Simulation summary

- K2Si4O9 (P63/m): BLYP formation energy -2.66 eV/atom; vs experiment: K2Si4O9 (triclinic, P-1): formation enthalpy = -4315.8 kJ/mol (298 K)
- rock-salt CaTe (Fm-3m), on the r2SCAN+rVV10 structure: G0W0@HSE06 theoretical least direct gap 4.43 eV